- bare TiN (100) substrate, F atom (in F5Mo; bonded to Mo) of the adsorbed product of the step MoF6 → MoF5* + F*, coverage 0.86 × 10¹⁴ cm⁻²: r2SCAN ΔSCF on r2SCAN+rVV10 geometries (remark: its lab check passed, but had no case like this; the program warned about the relaxation's electronic state; may be in another magnetic state; the product may have lower forms; may include a change of magnetic state) F 1s XPS peak position on a Fermi-referenced binding-energy scale calibrated with one measured line 682.56 eV
- am-Al2O3 with a surface F concentration of 7.2 at./nm², surface F atom (bonded to Al; 0.3 Å above the adsorbate-free surface's top heavy atom) beside intact adsorbed NH3, coverage 0.90 × 10¹⁴ cm⁻²: PBEsol ΔSCF on r2SCAN+rVV10 geometries (remark: its lab check passed, but had no case like this; one small patch, and a learned potential made the glass; the surface is metastable, as it has a lower form; a bond of the surface opens) F 1s core ionization energy (relative to the vacuum level of the surface with no adsorbate, calibrated using one experimental peak) 691.38 eV
- a-SiO2 with OH coverage of 4.1 nm⁻², F atom (in a molecule with no bond to the surface; bonded to C; F-C 1.36 Å; one of 2 alike) of intact adsorbed hexafluorobutadiene, coverage 0.69 × 10¹⁴ cm⁻²: PBEsol ΔSCF on r2SCAN+rVV10 geometries (remark: its lab check passed, but had no case like this; one small patch, and a learned potential made the glass; the surface is metastable, as it has a lower form) F 1s core ionization energy (relative to the vacuum level of the surface with no adsorbate, calibrated using one experimental peak) 692.97 eV
- bare MgO(100), F atom (bonded to C, and to Mg of the surface; one of 2 alike) of intact adsorbed CF2, coverage 0.71 per nm²: HSE06 ΔSCF on r2SCAN+rVV10 geometries (remark: its lab check passed, but had no case like this; at best metastable, as a reacted form is lower) F 1s core ionization energy (relative to the vacuum level of the surface with no adsorbate, calibrated using one experimental peak) 690.48 eV
- β-Si3N4(0001) with 6.0 F and 6.0 NH per nm², surface F atom (bonded to Si, and to Al of the adsorbate; 0.1 Å below the adsorbate-free surface's top heavy atom) beside reacted AlMe2(OiPr) (split into C4H10AlFO (with F from the slab, on F) and CH3 (on Si)), coverage 0.67 per nm²: HSE06 ΔSCF on r2SCAN+rVV10 geometries (remark: its lab check passed, but had no case like this; other products may be lower) F 1s core ionization energy (relative to the vacuum level of the surface with no adsorbate, calibrated using one experimental peak) 693.13 eV
- bare monoclinic HfO2(-111), F atom (in C5HF6O2; bonded to C; F-C 1.33 Å; one of 2 alike) of reacted hexafluoroacetylacetone (enol) (split into C5HF6O2 (on Hf) and H (on O)), coverage 0.76 per nm²: PBEsol ΔSCF on r2SCAN+rVV10 geometries (remark: its lab check passed, but had no case like this; other products may be lower) F 1s core ionization energy (relative to the vacuum level of the surface with no adsorbate, calibrated using one experimental peak) 693.96 eV
- unpassivated silicon (100) in the p(2×2) tilted-dimer structure, F atom (bonded to Si of the surface; one of 3 alike) of reacted SF4 (split into FS (on Si) and 3 × F (on Si)), coverage 0.85 × 10¹⁴ cm⁻²: HSE06 ΔSCF on r2SCAN+rVV10 geometries (remark: its lab check passed, but had no case like this; other products may be lower) F 1s core ionization energy (relative to the vacuum level of the surface with no adsorbate, calibrated using one experimental peak) 690.26 eV
- Ru(0001) with 1 ML of H in fcc sites, F atom (in C4HF6; bonded to C; F-C 1.34 Å; one of 4 alike) of reacted hexafluorobutadiene (turned into C4HF6 (with H from the slab, on Ru)), coverage 0.99 × 10¹⁴ cm⁻²: RPBE ΔSCF on r2SCAN+rVV10 geometries (remark: its lab check passed, but had no case like this; other products may be lower) F 1s XPS peak position on a Fermi-referenced binding-energy scale calibrated with one measured line 686.96 eV
- bare RuAl (110) substrate, F atom (bonded to Ti, and to Ru of the surface) of intact adsorbed TiF4, coverage 1.00 × 10¹⁴ cm⁻²: PBEsol ΔSCF on r2SCAN+rVV10 geometries (remark: its lab check passed, but had no case like this) F 1s XPS peak position on a Fermi-referenced binding-energy scale calibrated with one measured line 684.06 eV
- Mo(110)-(2×1) with 0.5 ML of O in threefold hollow sites, F atom (bonded to 3 Mo of the surface) of adsorbed atomic F, coverage 0.89 × 10¹⁴ cm⁻²: PBEsol ΔSCF on r2SCAN+rVV10 geometries (remark: its lab check passed, but had no case like this) F 1s XPS peak position on a Fermi-referenced binding-energy scale calibrated with one measured line 684.45 eV
- gaseous carbonyl fluoride (COF2), F atom (bonded to C; one of 2 alike), isolated molecular species: RPBE ΔSCF on r2SCAN+rVV10 geometries F 1s BE (vs. E_vac, one-point calibration to experiment) 695.32 eV, F 1s core-level shift with respect to H-bound F in gaseous HF 1.01 eV
- F-terminated bixbyite Y2O3(111) (9.3 F nm⁻²), surface F atom (bonded to 4 Y; 1.6 Å below the surface's top heavy atom): HSE06 ΔSCF on r2SCAN+rVV10 geometries (remark: its lab check passed, but had no case like this; one of several forms of this termination) F 1s BE (vs. E_vac, one-point calibration to experiment) 690.07 eV
- clean NiSi(010) surface (indexed in Pnma with b as the shortest axis), F atom (bonded to C; one of 2 alike) of intact adsorbed CF2, coverage 0.89 × 10¹⁴ cm⁻²: PBEsol ΔSCF on r2SCAN+rVV10 geometries (remark: its lab check passed, but had no case like this; the thin slab distorts; the surface is metastable, as it has a lower form; at best metastable, as a reacted form is lower; a bond of the surface opens) F 1s XPS peak position on a Fermi-referenced binding-energy scale calibrated with one measured line 686.03 eV
- (2×1)-reconstructed Si0.5Ge0.5(100) with each dimer atom capped by a single H, F atom (in C4F6; bonded to C; F-C 1.37 Å; one of 3 alike) of reacted hexafluorobutadiene (inserted into a surface Ge-Si bond), coverage 0.82 × 10¹⁴ cm⁻²: PBEsol ΔSCF on r2SCAN+rVV10 geometries (remark: its lab check passed, but had no case like this; one random arrangement of the alloy; other products may be lower) F 1s core ionization energy (relative to the vacuum level of the surface with no adsorbate, calibrated using one experimental peak) 691.38 eV
- bare amorphous InGaZnO4, F atom (bonded to C; one of 2 alike) of intact adsorbed CF2, coverage 0.86 per nm²: r2SCAN ΔSCF on r2SCAN+rVV10 geometries (remark: its lab check passed, but had no case like this; one small patch, and a learned potential made the glass; at best metastable, as a reacted form is lower; a bond of the surface opens) F 1s core ionization energy (relative to the vacuum level of the surface with no adsorbate, calibrated using one experimental peak) 691.31 eV
- clean (001)-oriented C54 TiSi2 surface, F atom (bonded to Ti of the surface; one of 2 alike) of reacted F2 (split into 2 × F (on Ti)), coverage 0.64 × 10¹⁴ cm⁻²: RPBE ΔSCF on r2SCAN+rVV10 geometries (remark: its lab check passed, but had no case like this; the thin slab distorts; the surface is metastable, as it has a lower form; other products may be lower) F 1s XPS peak position on a Fermi-referenced binding-energy scale calibrated with one measured line 683.74 eV
- bare Ir(111), F atom (bonded to N; one of 3 alike) of intact adsorbed NF3, coverage 0.98 per nm²: r2SCAN ΔSCF on r2SCAN+rVV10 geometries (remark: its lab check passed, but had no case like this; at best metastable, as a reacted form is lower) F 1s XPS peak position on a Fermi-referenced binding-energy scale calibrated with one measured line 685.70 eV
- pristine CoSi2(111) terminated by a complete Si–Co–Si triple layer, F atom (bonded to Si of the surface) of reacted CF3 (split into CF2 (on Co and Si) and F (on Si)), coverage 0.91 × 10¹⁴ cm⁻²: PBEsol ΔSCF on r2SCAN+rVV10 geometries (remark: its lab check passed, but had no case like this; other products may be lower) F 1s XPS peak position on a Fermi-referenced binding-energy scale calibrated with one measured line 684.62 eV